{"compound": "zinc-blende GaAs", "system": "vacancy on the Ga sublattice neighboring a Si-on-Ga substitution, charge -1, spin 1/2, about C1 symmetry, nucleus: Ga with 4 As at 2.46 to 2.49 Å, 5.87 Å from the atom with the most spin", "method": "HSE", "spin density integrated over the atom's Voronoi cell [electrons]": 0.026, "s-projected spin magnetization within the atom's PAW sphere [electrons]": 0.003, "site-projected net spin of p character (PAW sphere) [electrons]": 0.018, "d-orbital spin population in the atom's PAW sphere [electrons]": 0.003}
{"compound": "monoclinic ZrO₂", "space_group": "P2₁/c", "system": "O self-interstitial neighboring a Nb-on-Zr substitution, charge 0, spin 1/2, about C1 symmetry, nucleus: Nb with 7 O at 1.92 to 2.39 Å, part of the defect, 3.72 Å from the atom with the most spin", "method": "PBEsol on HSE06 geometries", "remark": "this charge is never the stable one", "spin density integrated over the atom's Voronoi cell [electrons]": 0.000}
{"compound": "rutile SnO2", "space_group": "P42/mnm", "system": "Al on Sn's site next to F on O's site, charge +1, spin 1/2, about Cs symmetry, nucleus: Sn with 6 O at 2.05 to 2.11 Å, 4.62 Å from the atom with the most spin, mean of 2 alike", "method": "HSE", "spin density integrated over the atom's Voronoi cell [electrons]": 0.000, "s-projected spin magnetization within the atom's PAW sphere [electrons]": -0.001, "d-orbital spin population in the atom's PAW sphere [electrons]": 0.001}
{"compound": "alpha-quartz SiO₂", "space_group": "P3₂21", "system": "Li at an interstitial site neighboring a Ge-on-Si substitution, charge 0, spin 1/2, about C1 symmetry, nucleus: Si with 4 O at 1.61 to 1.63 Å, 3.3 Å from the atom with the most spin", "method": "DD-PBE0 on HSE06 geometries", "remark": "this charge is never the stable one", "spin density integrated over the atom's Voronoi cell [electrons]": 0.002}